Calculated properties

Q: What does DFT-HSE06 give for the Hg_{Sn} defect in rutile tin(IV) oxide (most stable configuration of each charge state) (remark: the supercell may bias an open shell's anisotropy; not checked against measurements)?
A: The change in defect formation energy at -1.5% volumetric strain under hydrostatic deformation, charge state +1, Fermi level at the VBM is 18 meV, the change in defect formation energy at +1.5% volumetric strain under hydrostatic deformation, charge state +1, Fermi level at the VBM is -23 meV, the E_form(ε_biax = -2%) − E_form(ε_biax = 0), (001) plane, q = +1, EF = EV is -107 meV, the E_form(ε_biax = +2%) − E_form(ε_biax = 0), (001) plane, q = +1, EF = EV is 57 meV, the formation energy relative to the unstrained crystal at -1% strain under [100] uniaxial stress, charge +1, Fermi energy at the valence band edge is -13 meV and the formation energy relative to the unstrained crystal at +1% strain under [100] uniaxial stress, charge +1, Fermi energy at the valence band edge is 5 meV.

Q: What does DFT-HSE06 give for a nearest-neighbor Si_{Zn}–Li_{Zn} pair in wurtzite zinc monoxide (P6₃mc) (most stable configuration of each charge state) (remark: not checked against measurements)?
A: The change in defect formation energy at -1.5% volumetric strain under hydrostatic deformation, charge state +1, Fermi level at the VBM is -68 meV, the change in defect formation energy at +1.5% volumetric strain under hydrostatic deformation, charge state +1, Fermi level at the VBM is 54 meV, the E_form(ε_biax = -2%) − E_form(ε_biax = 0), (001) plane, q = +1, EF = EV is -72 meV, the E_form(ε_biax = +2%) − E_form(ε_biax = 0), (001) plane, q = +1, EF = EV is 34 meV, the change in defect formation energy at -1% strain under uniaxial stress along [100] for charge state +1, most favorable orientation, Fermi level at the VBM is 4 meV and the change in defect formation energy at +1% strain under uniaxial stress along [100] for charge state +1, most favorable orientation, Fermi level at the VBM is 21 meV.

Task: estimate the DFT-HSE06 result for a nearest-neighbor N_{O}–Ca_{Hf} pair in monoclinic hafnium(IV) oxide (most stable configuration of each charge state) (remark: the supercell may bias an open shell's anisotropy; not checked against measurements).
Answer: change in defect formation energy at -1.5% volumetric strain under hydrostatic deformation, charge state +2, Fermi level at the VBM 190 meV, change in defect formation energy at +1.5% volumetric strain under hydrostatic deformation, charge state +2, Fermi level at the VBM -208 meV, E_form(ε_biax = -2%) − E_form(ε_biax = 0), (001) plane, q = +2, EF = EV 303 meV, E_form(ε_biax = +2%) − E_form(ε_biax = 0), (001) plane, q = +2, EF = EV -468 meV, formation energy relative to the unstrained crystal at -1% strain under [100] uniaxial stress, charge +2, Fermi energy at the valence band edge 41 meV and formation energy relative to the unstrained crystal at +1% strain under [100] uniaxial stress, charge +2, Fermi energy at the valence band edge -48 meV

Q: What does DFT-HSE06 give for a nearest-neighbor B_{Si}–Al_{Si} pair in beta-trisilicon tetranitride (P6₃/m) (most stable configuration of each charge state) (remark: not checked against measurements)?
A: The formation energy change ΔE_form of the defect in charge state 0 for a -1.5% hydrostatic change in cell volume is -16 meV, the formation energy change ΔE_form of the defect in charge state 0 for a +1.5% hydrostatic change in cell volume is 2 meV, the formation enthalpy change of the defect in charge state 0 with -2% equibiaxial strain in the (001) plane is 318 meV, the formation enthalpy change of the defect in charge state 0 with +2% equibiaxial strain in the (001) plane is -503 meV, the E_form(ε = -1%) − E_form(ε = 0), uniaxial σ ∥ [100], q = 0, lowest-energy orientation is -23 meV and the E_form(ε = +1%) − E_form(ε = 0), uniaxial σ ∥ [100], q = 0, lowest-energy orientation is -143 meV.